Simulation summary

Formula, Symmetry, Method, Remark, Result, observed
EuSbO₄, C2/c, DFT (r2SCAN), -, density 7.40 g/cm³; cohesive energy 4.92 eV/atom, -
BaLa2Sb4, R-3m, DFT (r2SCAN), -, density 5.85 g/cm³; energy above competing phases 186 meV/atom; cohesive energy 3.94 eV/atom; states at Fermi level 0.23 per eV per atom, -
Li₂GdAu₄, I4/mmm, DFT (r2SCAN), -, density 12.33 g/cm³; energy above competing phases -13 meV/atom; cohesive energy 3.66 eV/atom; states at Fermi level 0.39 per eV per atom, -
CsCuAu₂Te₂, Cccm, DFT (r2SCAN), -, density 7.67 g/cm³; energy above competing phases 54 meV/atom; cohesive energy 3.07 eV/atom, -
LuNi₄B, P6/mmm, DFT (r2SCAN), -, density 9.85 g/cm³; energy above competing phases -21 meV/atom; cohesive energy 5.34 eV/atom; states at Fermi level 0.38 per eV per atom, -
Ca₂ScRuO₆, P2₁/c, a study of an altermagnet's splitting in HSE06 (with r²SCAN's k-mesh correction), from a coarse k-mesh, mean altermagnetic splitting in HSE06 0.026 eV, -
UO₂(OH)₂, P2₁/c, r²SCAN+rVV10, -, density 5.75 g/cm³; energy above competing phases 13 meV/atom; cohesive energy 5.46 eV/atom, "UO2(OH)2 (β, Pbca): density = 5.67 g/cm³"
SrPd₂AuSb, P4/nmm, DFT-PBE, -, net moment 0.0 μB/atom, -